{"compound": "intermediate in the aqueous cleavage of the Si-O bond of Si(CH2CH2CF3)(CH3)2-OSiH3 (a cluster model of a silylated oxide or low-k film) by water", "system": "3 further explicit waters, in pure water, associative path; at this point: adduct", "method": "B3LYP-D4/C-PCM", "Si(central)–O(leaving) bond length [Å]": 1.849}
{"compound": "third transition state in the aqueous cleavage of the Si-O bond of Si(OH)3-OC2H5 (a cluster model of deposited SiO2) by HF", "system": "3 further explicit waters, etchant at 1 mol/L, associative path; at this point: Si-O breaks", "method": "B3LYP-D4/C-PCM", "Si(central)–O(leaving) bond length [Å]": 2.228, "imaginary frequency (absolute value) [cm-1]": 117}
{"compound": "first transition state in the aqueous cleavage of the Si-O bond of SiH2(GeH3)-OH (a cluster model of SiGe) by OH⁻", "system": "3 further explicit waters, etchant at 1 mol/L, associative path; at this point: Si-O forms", "method": "B3LYP-D4/C-PCM", "Si(central)–O(leaving) bond length [Å]": 1.659, "imaginary frequency (absolute value) [cm-1]": 64, "length of the partially formed Si-O bond [Å]": 2.685, "attack angle relative to the bond to the leaving group [deg]": 82}
{"compound": "gas-phase protolysis Si(CH3)3(N(CH3)2) + CH3CH2OH → Si(CH3)2(N(CH3)2)(OCH2CH3) + CH4", "method": "ωB97X-D3(BJ)", "newly formed Si–O bond distance in product 1 [Å]": 1.66, "Mayer bond order of the new Si-O bond in the first product": 1.14, "Hirshfeld partial charge on the Si atom of the first product [e]": 0.45, "new H–C bond length in the second product [Å]": 1.10, "Mayer bond order of the new H-C bond in the second product": 1.00}
{"compound": "intermediate in the aqueous cleavage of the Si-O bond of Si(C2H5)(CH3)2-OSiH3 (a cluster model of a silylated oxide or low-k film) by F⁻", "system": "3 further explicit waters, etchant at 1 mol/L, associative path; at this point: adduct", "method": "B3LYP-D4/C-PCM", "Si(central)–O(leaving) bond length [Å]": 1.862, "d(Si–F) of the new bond [Å]": 1.934, "angle subtended at the central atom by the added group and the leaving group [deg]": 174}
{"compound": "fifth transition state in the aqueous cleavage of the Si-O bond of SiF3-OAl(OH)3⁻ (a cluster model of a silicate of Al) by water", "system": "3 further explicit waters, in pure water, associative path; at this point: H transfer", "method": "B3LYP-D4/C-PCM", "Si(central)–O(leaving) bond length [Å]": 1.875, "imaginary frequency (absolute value) [cm-1]": 588}
{"compound": "gas-phase reaction of Si(CH3)3(N(CH3)2) with CH3CH2OH giving Si(CH3)3(OCH2CH3) and HN(CH3)2", "method": "ωB97X-D3(BJ)", "newly formed Si–O bond distance in product 1 [Å]": 1.66, "Mayer bond order of the new Si-O bond in the first product": 1.13, "Hirshfeld partial charge on the Si atom of the first product [e]": 0.43, "new H–N bond length in the second product [Å]": 1.01, "Mayer bond order of the new H-N bond in the second product": 0.98}
{"compound": "TS1 (SiF3-OSiH3 + H3PO4, Si–O cleavage, SiO2 cluster model, aq.)", "system": "2 further explicit waters, etchant at 1 mol/L, associative path; at this point: Si-O forms", "method": "B3LYP-D4/C-PCM", "Si(central)–O(leaving) bond length [Å]": 1.600, "imaginary frequency (absolute value) [cm-1]": 117, "length of the partially formed Si-O bond [Å]": 2.293, "attack angle relative to the bond to the leaving group [deg]": 82}
{"compound": "the gas-phase protolysis SiH2Cl2 + CH3C(O)OH → SiHCl2OC(CH3)(O) + H2", "method": "ωB97X-D3(BJ)", "newly formed Si–O bond distance in product 1 [Å]": 1.67, "Mayer bond order of the new Si-O bond in the first product": 1.14, "Hirshfeld partial charge on the Si atom of the first product [e]": 0.41, "length of the new H-H bond in the second product [Å]": 0.76, "Mayer bond index for the second product's new H-H bond": 1.00}
{"compound": "fourth intermediate in the aqueous cleavage of the Si-O bond of Si(OSiH3)F2-OSiH3 (a cluster model of SiO2) by OH⁻", "system": "6 further explicit waters, etchant at 1 mol/L, associative path; at this point: adduct", "method": "B3LYP-D4/C-PCM", "Si(central)–O(leaving) bond length [Å]": 1.752}
{"compound": "first transition state in the aqueous cleavage of the Si-O bond of Si(OH)2-O in the ring Si(OH)2O(SiH2O)4 (a cluster model of SiO2) by HF2⁻ with NH4⁺", "system": "3 further explicit waters, etchant at 1 mol/L, its parts already together, associative path; at this point: Si-F forms", "method": "B3LYP-D4/C-PCM", "Si(central)–O(leaving) bond length [Å]": 1.649, "imaginary frequency (absolute value) [cm-1]": 147, "length of the partially formed Si-F bond [Å]": 2.218, "attack angle relative to the bond to the leaving group [deg]": 81}
{"compound": "second transition state in the aqueous cleavage of the Si-O bond of Si(OH)2-O in the ring Si(OH)2O(SiH2O)2 (a cluster model of strained SiO2) by two HF", "system": "3 further explicit waters, etchant at 1 mol/L, its parts already together, associative path; at this point: Si-O breaks and 3 H transfers", "method": "B3LYP-D4/C-PCM", "Si(central)–O(leaving) bond length [Å]": 1.942, "imaginary frequency (absolute value) [cm-1]": 555}
{"compound": "the intermediate in the aqueous cleavage of the Si-O bond of Si(OSiH3)(OH)2-OSiH3 (a cluster model of SiO2) by acid hydrolysis with H3O⁺", "system": "1 further explicit water, etchant at 1 mol/L, associative path; at this point: adduct", "method": "B3LYP-D4/C-PCM", "Si(central)–O(leaving) bond length [Å]": 1.838}
{"compound": "second intermediate in the aqueous cleavage of the Si-O bond of Si(CH2OH)(OH)2-OSiH3 (a cluster model of a low-k film or a silane's monolayer) by H3PO4", "system": "3 further explicit waters, etchant at 1 mol/L, associative path; at this point: adduct", "method": "B3LYP-D4/C-PCM", "Si(central)–O(leaving) bond length [Å]": 1.950}
{"compound": "first TS of aqueous Si–O bond scission in the low-k OSG cluster model Si(CH3)(OH)2–OSiH3 by H3PO4", "system": "2 further explicit waters, etchant at 1 mol/L, associative path; at this point: Si-O forms", "method": "B3LYP-D4/C-PCM", "Si(central)–O(leaving) bond length [Å]": 1.633, "imaginary frequency (absolute value) [cm-1]": 118, "length of the partially formed Si-O bond [Å]": 2.370, "attack angle relative to the bond to the leaving group [deg]": 81}
{"compound": "second transition state in the aqueous cleavage of the Si-O bond of Si(OH)3-OB(OH)3⁻ (a cluster model of borosilicate glass) by HF with HCl", "system": "3 further explicit waters, etchant at 1 mol/L, its parts already together, associative path; at this point: H transfer", "method": "B3LYP-D4/C-PCM", "Si(central)–O(leaving) bond length [Å]": 1.646, "imaginary frequency (absolute value) [cm-1]": 564}